DFT results

r2SCAN+rVV10 predicts that a (1 0 -3) slab of PbS3 (#11) has a surface energy per unit area of 0.24 J/m². r2SCAN gives the (10-13) surface of YAlSi (P63/mmc) a surface energy per unit area of 1.13 J/m². PBEsol gives the (01-12) surface of TiNiSb2 (P-3m1) (no spin) a surface energy per unit area of 1.22 J/m². r2SCAN predicts that a (1 0 2) slab of Zn3Li2GeP4 (#111) has a surface energy per unit area of 0.85 J/m². r2SCAN predicts that a (1 3 0) slab of AlCsSe2 (#15) has a surface energy per unit area of 0.17 J/m². r2SCAN predicts that a (3 3 1) slab of ThPd6O8 (#225) (remark: may be polar) has a surface energy per unit area of 1.23 J/m². r2SCAN+rVV10 predicts that a (01-11) slab of SiClF3 (#160) has a surface energy per unit area of 0.10 J/m². r2SCAN predicts that a (10-10) slab of Sn4Zn2Li3 (#194) (remark: perhaps lowered by a distortion) has a surface energy per unit area of 0.42 J/m². r2SCAN gives the (111) surface of BeH2 (P42/mnm) (remark: may be polar) a surface energy per unit area of 1.39 J/m². r2SCAN predicts that a (0 1 0) slab of Cu3Ag3P2S8 (#1) has a surface energy per unit area of 0.21 J/m². r2SCAN+rVV10 gives a (3 2 1) slab of ordered In0.2Ga0.4Al0.4Sb (#5) a surface energy per unit area of 0.69 J/m². r2SCAN gives a (0001) slab of Zr3Sc4Ge2N10 (#164) a surface energy per unit area of 0.10 J/m². r2SCAN predicts that the (10-17) surface of BiSn4PTe4 (R3m) has a surface energy per unit area of 0.26 J/m². r2SCAN predicts that a (10-14) slab of ordered Hf0.5Ti0.5C (#166) has a surface energy per unit area of 1.77 J/m². r2SCAN gives a (2 1 0) slab of BeCo2Si (#225) a surface energy per unit area of 2.86 J/m². r2SCAN+rVV10 gives a (0001) slab of SnGa3NaP4 (#156) (remark: may be polar) a surface energy per unit area of 0.73 J/m².